First-principles data

Compound  Case  Method  Remark  Result
N_O defect in a-In-Zn-O (In/Zn = 2/1)  at an O position whose bonds to In were 2.07, 2.15, 2.23 and 2.52 Å long before the defect was created  HSE  a learned potential made the glass; not checked against measurements, and a related check on crystals missed; a single hole may be bound too weakly; one site in one model  transition level ε(1+/0) measured down from the CBM -0.09 eV; transition level ε(0/1−) measured down from the CBM 0.44 eV; transition level ε(1+/0) measured from the VBM 2.07 eV; transition level ε(0/1−) measured from the VBM 1.54 eV
F_O defect in a-In-Ga-O (In/Ga = 2/1)  at an O position whose bonds to In were 2.08, 2.14, 2.15 and 2.40 Å long before the defect was created  HSE  a learned potential made the glass; not checked against measurements; one site in one model  transition level ε(1+/1−) measured down from the CBM -1.51 eV
F_O defect in a-In-Zn-O (In/Zn = 1/2)  site mean  HSE06 (relaxed in HSE06)  a learned potential made the glass; not checked against measurements; some sites trap no further electrons; some of its traps are shallow in r2SCAN, and may ionise in a larger cell  transition level ε(1+/1−) measured down from the CBM -0.95 eV
F_O defect in a-In-Zn-O (In/Zn = 1/1)  site mean  HISS  a learned potential made the glass; not checked against measurements; some sites trap no further electrons; some of its traps are shallow in r2SCAN, and may ionise in a larger cell  transition level ε(1+/1−) measured down from the CBM -0.87 eV
H_O (one H on an O site) in amorphous Ga₂O₃  site mean  HSE  a learned potential made the glass; not checked against measurements; the RPA puts such levels lower in energy  transition level ε(1+/1−) measured down from the CBM -0.06 eV; thermodynamic transition level ε(+1/-1) measured downwards from the CBM, after any downhill hop in each charge state -0.12 eV
O₂ as a molecular interstitial in an amorphous oxide with cation composition Ga:Zn = 1:5  sites beside voids, averaged  HSE06 (relaxed in HSE06)  a learned potential made the glass; not checked against measurements, and a related check on crystals missed  transition level ε(0/2−) measured down from the CBM 0.87 eV; transition level ε(1−/2−) measured down from the CBM 0.70 eV
O₂ as a molecular interstitial in an amorphous oxide with cation composition In:Ga = 1:5  void-adjacent site where it sits as triplet O₂ in charge state 0, neither O bonded to a metal  HSE  a learned potential made the glass; not checked against measurements, and a related check on crystals missed; one site in one model; includes a lasting rearrangement of the glass  transition level ε(0/2−) measured down from the CBM 0.76 eV; transition level ε(0/1−) measured down from the CBM 0.94 eV; transition level ε(1−/2−) measured down from the CBM 0.57 eV
an O vacancy in amorphous In-Ga-Zn oxide (In:Ga:Zn = 2:3:1)  174-atom sample no. 5  r²SCAN  a learned potential made the glass; not checked against measurements; the RPA puts such levels lower in energy  Ec − E(+2/0), lowest-energy site for each charge state -0.49 eV